| Compound | Symmetry | Functional | Remark | E_mix (ref. La4Zn3Ga and Y4Zn3Ga, both R-3m) [meV per atom] |
|---|---|---|---|---|
| La3YZn3Ga intermetallic | #160 | DFT-LDA | doubtful: it includes the strain energy of another functional's geometry | 17.11 |